DFT results

[DFT-r2SCAN] BaIr2Cu (R3m): theoretical band-gap energy (incl. SOC) = 0.00 eV
[DFT-HSE06] Ti3SeCl7 (P3, No. 143): magnitude of the largest Ti magnetic moment within atomic spheres = 0.81 Bohr magnetons
[DFT-r2SCAN] YbPO4 (I41/a): magnetic moment at the Yb site = 0.95 Bohr magnetons
[DFT-r2SCAN] Ta4C2SbP (P-6m2, No. 187): Fermi-level DOS projected onto Ta 5d orbitals (per eV per Ta atom) = 0.65, Fermi-level DOS projected onto C 2p orbitals (per eV per C atom) = 0.084, Fermi-level DOS projected onto Sb 5s orbitals (per eV per Sb atom) = 0.021, Fermi-level DOS projected onto Sb 5p orbitals (per eV per Sb atom) = 0.25, Fermi-level DOS projected onto P 3p orbitals (per eV per P atom) = 0.093
[DFT-r2SCAN] ordered RbK0.5Li0.5Te (Ibam, No. 72): band gap Eg neglecting spin-orbit coupling (r2SCAN) = 2.61 eV
[DFT-r2SCAN] MnNi2RhN (P4/mmm): formation energy from the elements = -0.15 eV per atom
[DFT-r2SCAN] Sc3Co7B2 (R-3m): nearest-neighbour Co–B distance = 2.02 angstrom, Co–Co nearest-neighbor distance = 2.43 angstrom, nearest-neighbour Sc–Co distance = 2.82 angstrom, nearest-neighbour Sc–B distance = 2.83 angstrom
[DFT-r2SCAN] VPd14Pt (P4/mmm, No. 123): nearest-neighbour V–Pd distance = 2.72 angstrom, Pd–Pd nearest-neighbor distance = 2.73 angstrom, nearest-neighbour Pd–Pt distance = 2.75 angstrom
[DFT-r2SCAN] Nb6SbTe (Pm-3, No. 200): CIELAB lightness L* = 82, CIELAB a* = -2, CIE 1976 b* coordinate = 3, chroma in the CIE L*a*b* colour space = 4
[DFT-r2SCAN] La2Pd4Cu3 (Cmce, No. 64): resistivity × MFP, worst axis = 24.7 ×10⁻¹⁶ Ω m²
[DFT-r2SCAN] LaNb2Fe9 (R-3m, No. 166): Fermi-level DOS projected onto La 5d orbitals (per eV per La atom) = 0.34, Fermi-level DOS projected onto La 4f orbitals (per eV per La atom) = 0.053, Fermi-level DOS projected onto Nb 4d orbitals (per eV per Nb atom) = 1.12, Fermi-level DOS projected onto Fe 3d orbitals (per eV per Fe atom) = 0.55
[r2SCAN+rVV10 shifted to the HSE06 gap] PbUTe2O8 (P21/c): long-wavelength index of refraction = 2.17, electronic contribution to the dielectric constant = 4.69, refractive index at 589 nm = 2.24, Δn(λ → ∞) = 0.114, birefringence at 589 nm = 0.127, reciprocal dispersive power = 20
[DFT-r2SCAN] Pd9Sn2Te (P4/mmm): elastic stiffness constant C11 = 206 GPa, elastic stiffness constant C12 = 133 GPa, elastic stiffness constant C13 = 130 GPa, elastic stiffness constant C33 = 207 GPa, elastic stiffness constant C44 = 46.1 GPa, elastic stiffness constant C66 = 58.7 GPa
[DFT-r2SCAN] TiAuAl (F-43m, No. 216): bulk modulus K = 131 GPa
[r2SCAN+U] Sr4Ti3MoO12 (C2/m, No. 12): me* (DOS) = 1.3 m₀, Nc at 300 K = 3.6e+19 cm^-3, gap to the next-higher conduction band in the same spin channel = 0.61 eV, effective mass of a hole (m*h) = 2.8 m₀, hole DOS effective mass = 8.1 m₀, effective density of states in the valence band at 300 K = 5.8e+20 cm^-3
[DFT-r2SCAN] La3Tl2Sn5 (Cmmm, No. 65): resistivity × MFP, worst axis = 28.2 ×10⁻¹⁶ Ω m²
[DFT-r2SCAN] Ag2ZrSe3 (P1, No. 1): elastic stiffness constant C45 = 1.8 GPa, elastic stiffness constant C46 = -1.6 GPa, elastic stiffness constant C56 = 1.8 GPa
[DFT-r2SCAN] FePt3Zn (C2/c, No. 15): average Bader volume of Fe = 9.7 Å³, average Bader volume of Pt = 17.5 Å³, average Bader volume of Zn = 10.0 Å³
[DFT-r2SCAN] Li2ReO3 (R-3c, No. 167): energy above the ground-state hull = 123 meV atom⁻¹, cohesive energy = 5.05 eV per atom, crystal density = 7.83 g/cc, formation energy with SOC = -1.836 eV per atom
[r2SCAN+rVV10] NaCrGeS3 (P21/m): theoretical energy gap = 1.28 eV
[DFT-r2SCAN] Pt9GaSn2 (P4/mmm, No. 123): real permittivity ε′ at 633 nm = 11, Im(ε) at 633 nm = 48
[r2SCAN+rVV10] FrCuCrTe3 (P21/m, No. 11): current spin polarisation P = -2 %
[DFT-r2SCAN] VMnFe6 (Pm-3, No. 200): formation energy from the elements = 0.04 eV per atom
[DFT-r2SCAN] Ca3Au2Sn3 (Cmcm, No. 63): average partial charge on calcium by Bader partitioning = 1.40 e, average partial charge on gold by Bader partitioning = -1.32 e, average partial charge on tin by Bader partitioning = -0.52 e